compound; space group; system; method; remark; result; observed
YAg2GaAl; P4/nmm; -; PET-OMAD-S (machine-learned potential); -; bulk modulus B0 90 GPa; -
SrPt3P; C2/m; Al incorporated on the Pt sublattice (12-fold site), 1 in 18; DFT-PBEsol; -; N(E) within ~0.4 eV of EF 0.407 states/eV per atom; -
Nb2Cr; I4/mmm; -; r2SCAN+rVV10; -; N(E) within ~0.4 eV of EF 1.051 states/eV per atom; -
SrCaAg2; P4/mmm; (110)-oriented surface, 8.0 Å film; PET-MAD-S 1.6 (machine-learned potential); -; E_surf 0.60 J m-2; -
Cu3V2O8; P21/c; -; B3PW91; "not the ground state; doubtful"; calculated widest DOS gap near the Fermi level EF 2.589 eV; Cu3V2O8 (phase not stated): band gap = 2.28 eV (hydrothermal synthesis with PVP)
Rb3K3Cd6AsP5; P31m; -; HLE17; -; average electron effective mass 0.08 m₀; -
Cr3Mo3Ge2; R32; -; SevenNet-l3i5 (machine-learned potential); -; "Voigt–Reuss–Hill shear modulus 71.12 GPa; polycrystalline Young's modulus (Hill) 193.2 GPa; maximum zone-centre vibrational frequency of the computational cell 301.5 1/cm; energy of mixing ΔE_mix (reference states: Cr3Ge and Mo3Ge, both in space group Pm-3n) 48 meV per atom; Poisson's ratio (Voigt–Reuss–Hill average) 0.358; aggregate compressional wave velocity VP 6.007 km s⁻¹"; -
AuGa; Pnma; (110)-oriented surface, 4.7 Å film; SG4; -; N(E) within ~0.2 eV of EF 0.401 states/eV per atom; -
Li2ReBr6; P-31m; ultrathin sheet, 2 layers; DFT-HSE06; not the ground state; maximum site-projected spin moment 2.667 μB; -
MgZnO2; Pmma; (100)-oriented surface, 14.8 Å film; DFT (LDA); -; electron affinity χ 3.16 eV; -
Mg2C3; P21/c; Cl substituting for C (2-fold site), 1 in 18; SCAN; -; "net magnetic moment of the simulation cell (spin only) 1 μB; maximum site-projected spin moment 0.172 μB"; -
CoCuF6; C2/m; Ag incorporated on the Cu sublattice, 1 in 4; BEEF-vdW; doubtful; maximum site-projected spin moment 2.932 μB; -